Simulation summary

compound & symmetry & system & theory & remark & result \\
\hline
amorphous Ga2O3 & - & Ga atom (bonded to 4 O; 3.50 Å from the defect) at interstitial H (charge -1; as a hydroxyl; nearest metals Ga at 2.4 Å, Ga at 2.4 Å, Ga at 2.8 Å, Ga at 3.2 Å and Ga at 3.4 Å) & r2SCAN & not checked against measurements; a learned potential made the glass; metals trap two of the electrons, and in HSE06 such forms are almost never as stable as charge +1; includes a lasting rearrangement of the glass; without the cell's charged background, about 0.2 eV higher per unit of positive charge; with the core hole its sign may differ & initial-state Ga 1s binding-energy shift (relative to its element's mean in the defect-free film) -0.18 eV; initial-state Ga 1s binding-energy shift (relative to the same atom without the defect) -0.16 eV \\
Me2AlCl adsorbed on the Si(100)-(2×1) surface with each dimer atom capped by one Cl & - & 0.85 intact molecules per nm² & r2SCAN+rVV10 & at best metastable, as a reacted form is lower in r2SCAN+rVV10 & net Bader charge on the adsorbate 0.01 e; vacuum level shift on adsorption 0.24 eV \\
amorphous InGaZnO_x (In/Ga/Zn molar ratio 1/1/4) & - & O atom (bonded to 2 Ga and 1 Zn at 1.86 to 1.89 Å), undefected host, quenched structure no. 3 & HSE06 on r2SCAN geometries & such values missed their lab check; a learned potential made the glass & quadrupole coupling C_Q of ¹⁷O 5.73 MHz \\
a-InGaZnO$_4$ at a low density of 5.53 g/cm³ & - & O atom (bonded to 2 In and 1 Ga; 3.71 Å from the defect) at interstitial H (charge -1; as a hydroxyl; nearest metals In at 2.5 Å, In at 2.7 Å, Zn at 2.7 Å, In at 2.7 Å and In at 2.9 Å) & LAK on r2SCAN geometries & such values missed their lab check; a learned potential made the glass; metals trap two of the electrons, and in HSE06 such forms are almost never as stable as charge +1; includes a lasting rearrangement of the glass & quadrupole coupling C_Q of ¹⁷O 5.35 MHz \\
clean (100)-oriented TiN surface & - & reaction APTES → C9H22NO3Si* + H* (by N-H scission, with the H going to the surface's N; APTES = (3-aminopropyl)triethoxysilane), 1.16 nm² supercell & r2SCAN+rVV10 & crowded by its periodic images & H-N distance at the transition state (a bond that the reaction forms) 1.17 Å; N-H distance at the transition state (a bond that the reaction breaks) 1.47 Å; lower bound on the transition state's imaginary frequency 539 cm-1 \\
single Ti adatom on bare W-terminated WC(0001) & - & unreacted adsorbed state & PBEsol & the same calculation in r2SCAN+rVV10 missed its lab check & binding energy against the free atom (positive if bound) 5.17 eV \\
otherwise H-covered AlN(0001) & - & reaction NH2* + H* → NH3(g) (recombinative desorption) at two neighbouring top atoms (Al-NH2 and Al-H), H on three top atoms in four, 1.00 nm² cell & transition-state theory on r2SCAN+rVV10 & this method missed its lab check on barriers; the path was followed in a higher electronic state; the products lie above the transition state; the surface rearranged as it relaxed & log10 of the rate constant of crossing the barrier in s⁻¹ (1100 °C) 4.6; log10 of the rate constant of crossing the barrier in s⁻¹ (1350 °C) 6.0; log10 of the rate constant of crossing the barrier in s⁻¹ (1600 °C) 7.1 \\
single adatom of Ru on the Pt(111) substrate capped with one pseudomorphic Ag layer & - & - & RPBE & not checked against measurements; the added element's arrangement is assumed & hopping diffusion barrier in the easiest direction 0.029 eV \\
hexagonal Ge & P6$_3$/mmc, #194 & substitutional Si on the Ge site at the I3 (T2) (0001) stacking fault, charge state 0 & PBEsol on rescaled r2SCAN geometries (VASP) & not checked against measurements & segregation energy (on the site nearest the fault plane, negative if bound) 0.009 eV; segregation energy (on the lowest site near the fault, negative if bound) -0.009 eV \\
OH-terminated amorphous SiO$_2$ (4.1 OH nm⁻²) & - & Si atom (in C2H7NSi; bonded to H and N, and to 2 O of the surface) of the adsorbed product of the step O-H* + O-SiH(NMe2)2* → (O)2SiH(NMe2)* + HNMe2 (earlier: SiH(NMe2)3 binds at O-H and loses NMe2 as HNMe2), adsorbed at a surface density of 0.69 × 10¹⁴ per cm² & HSE06 ΔSCF on r2SCAN+rVV10 geometries & its lab check passed, but had no case like this; one small patch, and a learned potential made the glass; the surface is metastable, as it has a lower form; the product may have lower forms & core-level Si 2p3/2 binding energy (from the vacuum level of the adsorbate-free surface, calibrated to one measured line) 107.85 eV; core-level Si 2p3/2 binding-energy shift (relative to the substrate's own line) -1.06 eV \\
rutile TiO$_2$ supercell (8 formula units) with 1 Sn substituting for Ti & - & (110) film coherently strained to RuO$_2$, space group Cm & PBEsol & not checked against measurements & lowest zone-center optical phonon (24-atom cell, no LO-TO splitting) 29 cm-1; highest zone-center optical phonon (24-atom cell, no LO-TO splitting) 805 cm-1 \\
surface-bound CH$_2$CHCH$_2$ on the mixed Co/Si-terminated (100) plane of CoSi & - & surface cell area 1.17 nm² & r2SCAN+rVV10//rev-vdW-DF2 & not checked against measurements; the slab's lower magnetic state isn't used & mean formation energy per adsorbate (0.9 per nm², against CH4(g) and H2(g)) 2.02 eV; mean formation energy per adsorbate (1.7 per nm², against CH4(g) and H2(g)) 2.05 eV; mean formation energy per adsorbate (2.6 per nm², against CH4(g) and H2(g)) 2.12 eV; mean formation energy per adsorbate (3.4 per nm², against CH4(g) and H2(g)) 2.17 eV; mean formation energy per adsorbate (4.3 per nm², against CH4(g) and H2(g)) 2.34 eV; mean formation energy per adsorbate (5.1 per nm², against CH4(g) and H2(g)) 2.60 eV \\
the gas-phase dissociative electron attachment e⁻ + MoCl2(OH) → MoCl2 + OH⁻ & - & - & r2SCAN-D4//ωB97X-D3(BJ) & not checked against measurements & thermochemical threshold energy at 0 K 2.66 eV \\
RuAl(110) (clean surface) & - & F atom (in F5Mo; bonded to Mo, and to Al of the surface; F-Mo 2.20 Å, F-surface Al 1.83 Å; one of 2 alike) of reacted MoF6 (split into F5Mo (on Al and Ru) and F (on Al and Ru)), adsorbed at a surface density of 1.00 × 10¹⁴ per cm² & r2SCAN+rVV10 & other products may be lower & height above the adsorbate-free surface's top heavy atom 2.0 Å \\
zincite (ZnO) & - & Au incorporated on the Zn sublattice, q = -1, Au relaxed off-site, no electron–phonon scattering, defect density 1e20 cm⁻³ & r2SCAN + T-matrix and Boltzmann transport & this method missed its lab check on dopants that give free carriers; the defect's scattering is probably a little low; the longest shear waves are probably too slow & mean phonon-defect scattering rate (0.5 THz) 0.12 ns⁻¹; mean phonon-defect scattering rate (1 THz) 3.3 ns⁻¹ \\
HfO$_2$:In (Pca2₁, 18.8% cation-site substitution, 4.69% of O sites vacant for charge balance) & - & fully relaxed, one Hf$_{26}$In$_6$O$_{61}$ special quasirandom structure (SQS), single-domain, x_1 along the long axis and x_3 along P, with P referenced to fluorite & r2SCAN+rVV10 & not checked against measurements & elastic constant C44 66 GPa; elastic constant C55 53 GPa; elastic constant C66 92 GPa \\
the aqueous cleavage of the Si-Ge bond of Si(GeH3)2F-GeH3 (a cluster model of SiGe) by OH⁻ & - & 3 further explicit waters, etchant at 1 mol/L, associative path & PBE0-D3(BJ)/SMD//B3LYP-D4 & this method missed its lab check; the change with temperature is unreliable; ωB97M-V's barriers for Ge and SiGe are far above those from measured etch rates & log10 of the Eyring rate per bond in s⁻¹ (80 °C, 1 mol/L of etchant) 5.8 \\
gaseous Pt(OH)2 & - & name: dihydroxoplatinum & r2SCAN-D4//ωB97X-D3(BJ) & the singlet is spin-contaminated, so the true gap may differ much; a ground state's spin is unsure & electronic energy of the singlet relative to the triplet 0.01 eV \\
amorphous ternary oxide containing indium and zinc in a mole ratio of 1 to 1 & - & O atom (bonded to 1 In and 3 Zn; to 2 In and 3 Zn without the defect; 2.41 Å from the defect) at an O vacancy (charge +2; the missing O was bonded to 2 In and 2 Zn; nearest metals Zn at 2.1 Å, In at 2.3 Å, In at 2.5 Å, Zn at 3.0 Å and Zn at 3.1 Å) & r2SCAN & such values missed their lab check; a learned potential made the glass; the sign means little, as η is near 1 & quadrupole coupling C_Q of ¹⁷O -1.28 MHz; field-gradient asymmetry η 0.90 \\
gaseous CH3CH2OSiH2CH2SiH2CH3 & - & - & ωB97X-D3(BJ) & - & dipole moment 1.14 D \\
rutile-type TiO$_2$ with 2 substitutional La on the Ti sublattice and 1 vacancy on the O sublattice per 8-formula-unit cell & - & lowest-energy configuration found, (110) film under +2% biaxial strain, space group P1 & LDA & not checked against measurements; the rutile cell is partly reconstructed; for one orientation of the dopants & strain energy relative to the stress-free cell 17.9 meV per formula unit; mean in-plane stress (positive if tensile) 4.0 GPa \\
H abstraction from adsorbed cyclo[C(CH$_2$)CHCHCHCH] giving adsorbed cyclo[C(CH)CHCHCHCH] and adsorbed H on Ni-terminated δ-Ni$_2$Si(100) (b < a < c setting) & - & - & rev-vdW-DF2 & not checked against measurements & reaction energy (each species adsorbed separately) 0.67 eV \\
TiO$_2$ (rutile, P4₂/mnm, clean (110) surface) & - & etch step HBr(g) → Br (on 1 Ti) + H (on 1 O) (HBr splitting its H-Br bond, starting over Ti and O), 1.15 nm² surface cell & rev-vdW-DF2//r2SCAN+rVV10 & not checked against measurements; sensitive to the slab's thickness & reaction energy (from the separated reactants to the product) -1.38 eV \\
amorphous InGaZnO_x (In/Ga/Zn molar ratio 5/1/3) & - & O atom (bonded to 2 In and 2 Zn; 2.92 Å from the defect) at interstitial H (charge -1; as H on metal; nearest metals In at 1.8 Å, In at 2.3 Å, In at 2.4 Å, Zn at 2.7 Å and In at 3.4 Å) & r2SCAN & such values missed their lab check; a learned potential made the glass; usually not the lowest form at this charge; includes a lasting rearrangement of the glass & quadrupole coupling C_Q of ¹⁷O 1.55 MHz; field-gradient asymmetry η 0.79 \\